{"compound": "Dy3Co11B4", "space_group": "P6/mmm", "method": "DFT-r2SCAN", "remark": "4f moments left out; the magnetic order is undecided", "net moment [μB per atom]": 0.58, "experiment": "saturation moment per atom 1.046 μB"}
{"compound": "CsPt8Si8", "space_group": "I41/a", "method": "DFT-r2SCAN", "net moment [μB per atom]": 0.00}
{"compound": "W24N47Br", "space_group": "P1", "method": "DFT-r2SCAN", "net moment [μB per atom]": 0.00}
{"compound": "BaSrAlNbO₆", "space_group": "F4̄3m", "method": "DFT-r2SCAN", "net moment [μB per atom]": 0.00}
{"compound": "Cu3PSe4", "space_group": "Pmn21", "method": "DFT-r2SCAN", "net moment [μB per atom]": 0.00}
{"compound": "KTcO3", "space_group": "Pm-3m", "method": "r²SCAN+rVV10", "net moment [μB per atom]": 0.00}
{"compound": "TlBiSi₂O₆", "space_group": "C2/c", "method": "DFT-r2SCAN", "net moment [μB per atom]": 0.00}
{"compound": "BaLa₂Ac₂Au₄", "space_group": "Immm", "method": "DFT-r2SCAN", "net moment [μB per atom]": 0.00}
{"compound": "zinc-blende GaSb", "space_group": "F-43m", "method": "DFT-r2SCAN", "net moment [μB per atom]": 0.00}
{"compound": "CsSc4SnO2Te2", "space_group": "P-3m1", "method": "DFT-r2SCAN", "net moment [μB per atom]": 0.00}
{"compound": "La2Lu3YMoSb2", "space_group": "P-6m2", "method": "DFT-r2SCAN", "net moment [μB per atom]": 0.02}
{"compound": "Ge₅SeS₄", "space_group": "C2/m", "method": "HSEsol", "net moment [μB per atom]": 0.00}
{"compound": "FePd₃Cd", "space_group": "Cmmm", "method": "DFT-r2SCAN", "remark": "the magnetic order is undecided", "net moment [μB per atom]": 0.77}
{"compound": "Cu₁₆Zn₇InSn₈PTe₇Se₂₄", "space_group": "Cm", "method": "HSEsol", "net moment [μB per atom]": 0.00}
{"compound": "HfTaGa₆", "space_group": "P4/mmm", "method": "r²SCAN+rVV10", "net moment [μB per atom]": 0.00}
{"compound": "D019 Zr₃Al", "method": "DFT-r2SCAN", "net moment [μB per atom]": 0.00}
{"compound": "Th3Os4Si4", "space_group": "I-43m", "method": "DFT-r2SCAN", "net moment [μB per atom]": 0.00}
{"compound": "CsZnScSeS₂", "space_group": "Cmc2₁", "method": "DFT-HSE06", "net moment [μB per atom]": 0.00}
{"compound": "WGeSi", "space_group": "I4mm", "method": "DFT-r2SCAN", "net moment [μB per atom]": 0.00}
{"compound": "Si₃SbAs₂", "space_group": "C2/m", "method": "r²SCAN+D4", "net moment [μB per atom]": 0.00}
{"compound": "Mn₅Co₆Si", "space_group": "Immm", "method": "DFT-r2SCAN", "net moment [μB per atom]": 1.75}
{"compound": "YIn7O12", "space_group": "R-3", "method": "DFT-r2SCAN", "net moment [μB per atom]": 0.00}
{"compound": "CaY₂Te₄", "space_group": "Pnma", "method": "r²SCAN+rVV10", "net moment [μB per atom]": 0.00}
{"compound": "Er₄Lu₃Pd₄", "space_group": "I4/mmm", "method": "DFT-r2SCAN", "remark": "4f moments left out", "net moment [μB per atom]": 0.00}
{"compound": "Ba39TcBi16O16", "space_group": "Fmm2", "method": "r²SCAN+rVV10", "net moment [μB per atom]": 0.00}
{"compound": "HfZrSe3S", "space_group": "P3m1", "method": "DFT-HSE06", "net moment [μB per atom]": 0.00}
{"compound": "Hf₅In₃N₃", "space_group": "R3m", "method": "DFT-r2SCAN", "net moment [μB per atom]": 0.00}
{"compound": "Hf₄MoC₅", "space_group": "C2/m", "method": "DFT-r2SCAN", "net moment [μB per atom]": 0.00}
{"compound": "YHfPt₆", "space_group": "R3̄m", "method": "DFT-r2SCAN", "net moment [μB per atom]": 0.00}
{"compound": "K₂Y₂Se₃", "space_group": "R3̄m", "method": "r²SCAN+rVV10", "net moment [μB per atom]": 0.00}
{"compound": "K2MgAu9", "space_group": "Pmna", "method": "DFT-r2SCAN", "net moment [μB per atom]": 0.00}
{"compound": "La₃NTe", "space_group": "Pnma", "method": "DFT-PBEsol", "remark": "the magnetic order is undecided", "net moment [μB per atom]": 0.08}